Computed values

Nb4Ta3 (No. 139), (1 1 0) face, 11.6 Å film by BEEF-vdW => E_vac − EF 4.8 eV